First-principles data

formula; case; functional; remark; log10 of the pre-exponential factor in s⁻¹ at 900 °C, including the zero-point contribution
silicon-rich amorphous SiN:H network in which H makes up 13% of the atoms (Si52N56H16 cell); reaction Si-H + HF → Si-F + H2 of one molecule with one Si-H bond, at one 1.47 Å bond picked for a low transition state, with the attacked Si bonded to 1 H and 3 N, and the leaving H to 1 Si; transition-state theory on r2SCAN+rVV10; "not checked against measurements; the glass is a bond-switching model; the highest of 2 saddles; the H passes by way of another atom; no tunnelling or back reaction"; 12.8